anatase-type ZrO2 (I41/amd), temperature: 600 by Boltzmann equation in PET-MAD, on a structure that the potential relaxed and DFT didn't -> off-diagonal share of the lattice thermal conductivity at 600 K in an MLIP-based BTE calculation 14 %, 4ph share of the total scattering rate of heat-carrying phonons at 600 K (phonon BTE with an ML potential) 22 %, cutoff MFP giving half of the total lattice thermal conductivity at 600 K by the BTE with a machine-learned force field 3.9 nm